First-principles data

HSE06 on r2SCAN geometries run on amorphous In-Ga-O with In:Ga = 1:2, O atom (bonded to 3 Ga; 2.72 Å from the defect) at interstitial H (charge -1; as H on metal; nearest metals Ga at 1.5 Å, Ga at 2.5 Å, Ga at 3.0 Å, Ga at 3.1 Å and Ga at 3.3 Å) (remark: such values missed their lab check; a learned potential made the glass; usually not the lowest form at this charge) finished: ¹⁷O QCC (C_Q) = 5.86 MHz
HSE06 on r2SCAN geometries run on amorphous In-Zn oxide (In:Zn = 1:2), O atom (neighbours Zn at 1.94 Å (which has 4 O), Zn at 2.03 Å (3 O), In at 2.11 Å (5 O), Zn at 2.22 Å (5 O); 3.25 Å from the defect) at an O vacancy (charge 0; the missing O was bonded to 3 In and 2 Zn; nearest metals Zn at 1.6 Å, In at 1.9 Å, In at 2.4 Å, Zn at 2.4 Å and In at 2.7 Å) (remark: such values missed their lab check; a learned potential made the glass; includes a lasting rearrangement of the glass) finished: ¹⁷O QCC (C_Q) = -2.54 MHz, electric field gradient asymmetry parameter = 0.79
HSE06 on r2SCAN geometries run on amorphous In-Zn oxide (In:Zn = 1:5), O atom (bonded to 1 In and 3 Zn; 3.30 Å from the defect) at an O vacancy holding one H (charge -1; as H on metal; the missing O was bonded to 2 In and 1 Zn; nearest metals In at 1.7 Å, Zn at 1.8 Å, In at 2.6 Å, Zn at 2.8 Å and In at 3.0 Å) (remark: such values missed their lab check; a learned potential made the glass; it may ionize in a larger cell; metals trap two of the electrons, and in HSE06 such forms are almost never as stable as charge +1) finished: ¹⁷O QCC (C_Q) = 2.79 MHz
DFT-r2SCAN run on amorphous In-Ga-Zn-O (In:Ga:Zn = 2:1:3), O atom (bonded to 1 In and 2 Zn; 2.97 Å from the defect) at an O vacancy holding one H (charge +1; as H on metal; the missing O was bonded to 1 Ga and 3 Zn; nearest metals Zn at 1.8 Å, Zn at 2.0 Å, Zn at 2.3 Å, Ga at 2.9 Å and Zn at 3.4 Å) (remark: such values missed their lab check; a learned potential made the glass) finished: ¹⁷O QCC (C_Q) = 5.34 MHz, electric field gradient asymmetry parameter = 0.63
LAK on r2SCAN geometries run on amorphous In-Ga-O with In:Ga = 1:5, O atom (bonded to 2 In and 2 Ga; 3.71 Å from the defect) at interstitial H (charge -1; as H on metal; nearest metals Ga at 1.5 Å, In at 2.2 Å, Ga at 2.7 Å, Ga at 3.1 Å and Ga at 3.2 Å) (remark: such values missed their lab check; a learned potential made the glass; usually not the lowest form at this charge) finished: ¹⁷O QCC (C_Q) = -1.74 MHz
HSE06 on r2SCAN geometries run on amorphous In-Ga-Zn-O (In:Ga:Zn = 1:3:2), O atom (bonded to 1 In, 2 Ga and 1 Zn; 2.17 Å from the defect) at an O vacancy holding two H (charge +2; as one H on metal and a hydroxyl; the missing O was bonded to 2 Ga and 2 Zn; nearest metals Zn at 1.5 Å, Ga at 1.9 Å, Zn at 2.2 Å, Ga at 2.3 Å and Ga at 3.3 Å) (remark: such values missed their lab check; a learned potential made the glass) finished: ¹⁷O QCC (C_Q) = 4.89 MHz
LAK on r2SCAN geometries run on amorphous In-Zn oxide (In:Zn = 1:1), O atom (bonded to 2 In and 2 Zn; 3.23 Å from the defect) at an O vacancy (charge +2; the missing O was bonded to 2 In and 2 Zn; nearest metals In at 2.2 Å, Zn at 2.3 Å, Zn at 2.5 Å, In at 2.7 Å and Zn at 2.9 Å) (remark: such values missed their lab check; a learned potential made the glass; includes a lasting rearrangement of the glass) finished: ¹⁷O QCC (C_Q) = -1.79 MHz
LAK on r2SCAN geometries run on amorphous Ga-Zn-O with Ga:Zn = 5:1, O atom (bonded to 3 Ga; 3.61 Å from the defect) at an O vacancy with one H 2.0 Å away (charge -1; as H on metal; the missing O was bonded to 3 Ga; the metals nearest to the vacant site are Ga at 1.2 Å, Ga at 1.5 Å, Ga at 2.9 Å, Ga at 3.3 Å and Ga at 3.5 Å) (remark: such values missed their lab check; a learned potential made the glass; metals trap two of the electrons; includes a lasting rearrangement of the glass) finished: ¹⁷O QCC (C_Q) = 4.77 MHz
LAK on r2SCAN geometries run on amorphous In-Ga-Zn-O (In:Ga:Zn = 5:1:3), O atom (bonded to 1 In and 2 Ga; 3.53 Å from the defect) at interstitial H (charge +1; as a hydroxyl; nearest metals In at 2.6 Å, In at 2.6 Å, In at 2.7 Å, In at 2.7 Å and In at 2.8 Å) (remark: such values missed their lab check; a learned potential made the glass) finished: ¹⁷O QCC (C_Q) = -3.99 MHz
HSE06 on r2SCAN geometries run on amorphous In-Zn-O with In:Zn = 2:1, O atom (bonded to 3 In and 1 Zn; 3.82 Å from the defect) at an O vacancy (charge +2; the missing O was bonded to 3 In and 1 Zn; nearest metals In at 2.3 Å, In at 2.5 Å, In at 2.6 Å, In at 2.8 Å and Zn at 2.9 Å) (remark: such values missed their lab check; a learned potential made the glass; includes a lasting rearrangement of the glass) finished: ¹⁷O QCC (C_Q) = 2.64 MHz
LAK on r2SCAN geometries run on amorphous Ga-Zn oxide (Ga:Zn = 1:1), O atom (bonded to 1 Ga and 3 Zn; 3.82 Å from the defect) at an O vacancy holding one H (charge -1; as H on metal; the missing O was bonded to 2 Ga and 1 Zn; nearest metals Zn at 1.7 Å, Ga at 1.7 Å, Ga at 2.1 Å, Zn at 3.4 Å and Ga at 3.5 Å) (remark: such values missed their lab check; a learned potential made the glass; metals trap two of the electrons) finished: ¹⁷O QCC (C_Q) = 3.37 MHz
LAK on r2SCAN geometries run on amorphous Ga-Zn oxide (Ga:Zn = 1:5), O atom (bonded to 1 Ga and 2 Zn; 3.00 Å from the defect) at an O vacancy with one H 2.3 Å away (charge -1; as H on metal; the missing O was bonded to 1 Ga and 3 Zn; the metals nearest to the vacant site are Zn at 1.3 Å, Ga at 1.5 Å, Zn at 2.0 Å, Zn at 2.4 Å and Zn at 3.5 Å) (remark: such values missed their lab check; a learned potential made the glass; metals trap two of the electrons, and in HSE06 such forms are almost never as stable as charge +1) finished: ¹⁷O QCC (C_Q) = 3.51 MHz
LAK on r2SCAN geometries run on amorphous Ga-Zn-O with Ga:Zn = 1:2, O atom (bonded to 1 Ga and 3 Zn at 1.84 to 2.14 Å), defect-free, melt-quenched sample 7 (remark: such values missed their lab check; a learned potential made the glass; the sign means little, as η is near 1) finished: ¹⁷O QCC (C_Q) = 3.58 MHz
r2SCAN with semicore states run on amorphous In-Ga-O with In:Ga = 1:1, O atom (bonded to 1 In and 2 Ga at 1.87 to 2.14 Å), defect-free, melt-quenched sample 6 (remark: such values missed their lab check; a learned potential made the glass) finished: ¹⁷O QCC (C_Q) = 5.94 MHz
LAK on r2SCAN geometries run on amorphous In-Ga-Zn-O (In:Ga:Zn = 3:2:1), O atom (neighbours In at 2.06 Å (which has 5 O), In at 2.07 Å (5 O), In at 2.08 Å (6 O); 2.41 Å from the defect) at an O vacancy (charge +2; the missing O was bonded to 4 In; nearest metals In at 2.4 Å, In at 2.4 Å, In at 2.6 Å, In at 2.7 Å and Ga at 3.3 Å) (remark: such values missed their lab check; a learned potential made the glass; includes a lasting rearrangement of the glass) finished: ¹⁷O QCC (C_Q) = 3.97 MHz, electric field gradient asymmetry parameter = 0.46
HSE06 on r2SCAN geometries run on amorphous In-Ga-Zn-O (In:Ga:Zn = 2:1:1), O atom (bonded to 3 In and 1 Ga; 3.45 Å from the defect) at an O vacancy with one H 2.6 Å away (charge -1; as H on metal; the missing O was bonded to 2 In and 2 Zn; the metals nearest to the vacant site are Zn at 1.6 Å, In at 1.9 Å, In at 2.1 Å, Zn at 2.5 Å and Zn at 3.5 Å) (remark: such values missed their lab check; a learned potential made the glass; metals trap two of the electrons, and in HSE06 such forms are almost never as stable as charge +1) finished: ¹⁷O QCC (C_Q) = -3.90 MHz